DFT results

DFT (r2SCAN) run on chalcopyrite CuGaTe2 [I-42d], +1% uniaxial strain along [110] finished: computed energy gap = 0.69 eV; vs measured: unstrained CuGaTe2 (chalcopyrite, I-42d): band gap 1.23 eV
hybrid DFT (HSE06) run on Pb3Sn3S4Se2 [P3m1], -1% uniaxial strain along [11-20] (remark: doubtful: the cells may differ in a second way, such as a distortion that only some of them made, so their differences needn't come from the stated change) finished: computed energy gap = 0.41 eV
hybrid DFT (HSE06) run on Ba2GeS3 [#15] finished: computed energy gap = 2.88 eV
LDA (VWN) run on CoSn2 [#140], -2.25% strain applied along the [001] axis finished: computed energy gap = 0.00 eV
hybrid DFT (HSE06) run on monoclinic FeNbO4 [P2/c], -1% biaxial strain in the (001) plane finished: computed energy gap = 3.13 eV; vs measured: unstrained FeNbO4 (monoclinic, P2/c): optical gap 2.04 eV (powder, diffuse reflectance)
hybrid DFT (HSE06) run on Pb2MgS3 [I4/mmm], on the lattice of Pb2CdS3 finished: computed energy gap = 1.86 eV
SCAN+rVV10 run on cubic GeTe [Fm-3m] (remark: doubtful: the gap is so narrow that the bands may be crossed or inverted) finished: computed energy gap = 0.06 eV; vs measured: GeTe (R3m): optical gap 0.8 eV (crystalline, approximate absorption edge, probably Burstein-shifted above the true gap)
N12 run on CsRb3Cu2Sn2 [Pm], +0.5% biaxial strain in the (010) plane finished: computed energy gap = 0.00 eV
PBE0 run on Pb4H8N2S2 [#15] finished: computed energy gap = 2.81 eV
DFT (PBEsol) run on Hf4ZrN4 [#87], under biaxial strain of -1.5% in the (001) plane, other dimensions fixed finished: computed energy gap = 0.00 eV
DFT (r2SCAN) run on ordered Sn0.4Ge0.3Si0.3 [#44], ε_biax = -1.5% in the (001) plane (remark: doubtful: the gap is so narrow that the bands may be crossed or inverted) finished: computed energy gap = 0.02 eV
LAK run on Os2Sb2TeS [#2], -3.6% strain applied along the [010] axis finished: computed energy gap = 0.93 eV